With HSE06, we obtain for the (10-10) face of 4H-silicon carbide (5.4 Å film, hydrogen-capped) an ionization energy of 5.75 eV.

Calculations on the (001) surface of Sr (space group Fm-3m) (12.0 Å film) with PBE yield a vacuum work function of 2.47 eV. As measured, Sr (fcc, Fm-3m) has a work function of 2.59 eV.

Calculations on silicon (space group C2/m) with HSE06@PBE yield a theoretical direct band gap of 1.084 eV. In experiments on Si (Fd-3m), the smallest direct gap is 3.4 eV (298 K, at Γ).

With PBEsol, we obtain for I on the Se site (I_Se) (site 1 of 3) in a sheet of arsenic selenide (8.33% I) a separation of the outermost nuclei along the surface normal of 5.625 Å, an avg. dopant–NN distance of 2.805 Å and a relative change in area per atom of 5.939 %.

With optB88-vdW, we obtain for a neutral N vacancy (V_N) (site 1 of 6) in indium gallium aluminum nitride (In₂Ga₃AlN₆) (space group P3m1) (48-atom cell, from the pure elements) (remark: doubtful: it includes the strain energy of another functional's geometry) an E_form of 2.86 eV.

Calculations on the (010) face of zirconium titanium silicide (ZrTiSi₂) (space group P2₁/m) (3.7 Å film) with PBEsol yield a specific surface energy of 2.09 J m-2.

Calculations on a neutral Te-on-Pb antisite defect (Te_Pb) in ZnPbSeTe (space group R3m) (28-atom cell) with HSE06@PBE yield a theoretical width of the largest electronic gap close to EF of 0.708 eV and a theoretical occupied-unoccupied gap of 0.708 eV.

Calculations on the (10-10) face of rubidium lithium rhodium chloride (Rb₂LiRhCl₆) (space group P-3m1) (17.9 Å film) with PBE0@PBE yield an ionization energy of 6.79 eV.